Calculated properties

With r²SCAN, we obtain for Zr5Mn3 (P4/mmm) (at the lattice parameters of Ta5Mn3) a D(E) averaged from about 0.2 eV below to about 0.2 eV above EF of 0.768 states/eV per atom.
Calculations on BaNi2Si (R3m) with HSE yield a calculated bandgap of 0.0 eV.
Calculations on NaCNS (Pbcm) with HSE06@PBE yield a calculated direct band gap of 5.384 eV.
Calculations on ordered TiTa0.5Nb0.5CuAl5 (I4/mmm) with GGA-PBEsol yield a ΔEf of -0.2 eV/atom.